DFT results

Task: estimate the r2SCAN+rVV10 result for a surface Hf atom (bonded to 5 O and F, and to F of the adsorbate; 3.4 Å below the adsorbate-free surface's top heavy atom) beside intact adsorbed CHF3 on am-HfO2 with a surface F concentration of 6.7 at./nm² (coverage 0.84 per nm²) (remark: one small patch, and a learned potential made the glass; the surface is metastable, as it has a lower form).
Answer: shortest Hf–O bond length 1.95 Å, maximum Hf–O bond length 2.49 Å, interatomic distance between bonded Hf and F atoms 2.08 Å and Hf–F bond length to the adsorbate 2.52 Å